Calculated properties

cluster of 2 Ru atoms on Ti(0001), lowest form found, unreacted with the surface by PBEsol (remark: the same calculation in r2SCAN+rVV10 missed its lab check; includes a change of the slab's own moment; the program warned about an electronic state; the slab's magnetism may be an artefact) -> binding energy per atom against isolated adatoms (positive if bound) -0.08 eV, energy to detach one atom as an isolated adatom -0.15 eV, energy per atom relative to the bulk metal -0.12 eV, binding energy per atom against free atoms (positive if bound) 7.89 eV
cluster of 2 Ag atoms on the bare NiAl(110) surface, lowest form found, unreacted with the surface by r2SCAN+rVV10 (remark: this method missed its lab check) -> binding energy per atom against isolated adatoms (positive if bound) 0.04 eV, energy to detach one atom as an isolated adatom 0.09 eV, energy per atom relative to the bulk metal 0.28 eV, binding energy per atom against free atoms (positive if bound) 2.89 eV
2-atom Mo cluster on bare bixbyite In2O3(111), lowest form found, including any reaction with the surface by r2SCAN+rVV10 (remark: this method missed its lab check; it reacts with the surface, and a lower structure may well be missing) -> binding energy per atom against isolated adatoms (positive if bound) 0.32 eV, energy per atom relative to the bulk metal 1.43 eV, binding energy per atom against free atoms (positive if bound) 4.56 eV
3-atom Ru cluster on CH3-terminated Si(111), with one CH3 per top-layer Si atom, lowest form found, unreacted with the surface by r2SCAN+rVV10 (remark: this method missed its lab check; may include a change of the surface itself; an atom lies within the surface; includes the cost of raising sunken adatoms to the surface; rests on an intact structure that is metastable against reacting with the surface) -> binding energy per atom against isolated adatoms (positive if bound) -2.34 eV
4-atom Mo cluster on hydroxylated monoclinic HfO2(-111), with 2.3 terminal OH and 2.3 bridging OH per nm², lowest form found, unreacted with the surface by HSE06+D3(BJ)//r2SCAN+rVV10 (remark: the same calculation in r2SCAN+rVV10 missed its lab check; rests on an intact structure that is metastable against reacting with the surface; the program warned about an electronic state) -> binding energy per atom against isolated adatoms (positive if bound) 1.73 eV, binding energy per atom against free atoms (positive if bound) 3.11 eV, energy to split into adsorbed clusters of 2 and 2 atoms 2.52 eV
cluster of 6 Au atoms on Rh(111), lowest form found, unreacted with the surface by RPBE (remark: the same calculation in r2SCAN+rVV10 missed its lab check; a larger cell may hold a lower, longer shape) -> binding energy per atom against isolated adatoms (positive if bound) 0.13 eV, energy to detach one atom as an isolated adatom 0.27 eV, energy per atom relative to the bulk metal -0.12 eV, binding energy per atom against free atoms (positive if bound) 2.58 eV, energy to split into adsorbed clusters of 4 and 2 atoms 0.43 eV, energy to split into adsorbed clusters of 3 and 3 atoms 0.26 eV
cluster of 4 Ag atoms on Al(111), lowest form found, unreacted with the surface by RPBE (remark: the same calculation in r2SCAN+rVV10 missed its lab check) -> binding energy per atom against isolated adatoms (positive if bound) 0.16 eV, energy to detach one atom as an isolated adatom 0.20 eV, energy per atom relative to the bulk metal 0.10 eV, binding energy per atom against free atoms (positive if bound) 1.92 eV, energy to split into adsorbed clusters of 2 and 2 atoms 0.28 eV
a 2-atom W cluster on bare GaN(10-10), lowest form found, unreacted with the surface by HSE06+D3(BJ)//r2SCAN+rVV10 (remark: the same calculation in r2SCAN+rVV10 missed its lab check; rests on an intact structure that is metastable against reacting with the surface) -> binding energy per atom against isolated adatoms (positive if bound) 0.80 eV, energy to detach one atom as an isolated adatom 1.60 eV, binding energy per atom against free atoms (positive if bound) 4.88 eV